Computed values

With DFT (PBEsol), we obtain for Sr$_{2}$Ni$_{3}$Sb$_{4}$ (P$\bar{4}$m2) (remark: without LO-TO splitting) a highest phonon wavenumber at q = 0 (without LO–TO splitting) of 257 1/cm.